First-principles data

InGaZnO4 in the amorphous state, O atom (bonded to 2 In and 1 Ga; 3.34 Å from the defect) at an O vacancy holding one H (charge -1; as H on metal; the missing O was bonded to 3 In and 1 Ga; nearest metals Ga at 2.0 Å, Ga at 2.2 Å, In at 2.3 Å, In at 2.3 Å and In at 2.9 Å) / r2SCAN (remark: such values missed their lab check; a learned potential made the glass; metals trap two of the electrons, and in HSE06 such forms are almost never as stable as charge +1; includes a lasting rearrangement of the glass) / quadrupole coupling C_Q of ¹⁷O 4.07 MHz / field-gradient asymmetry η 0.31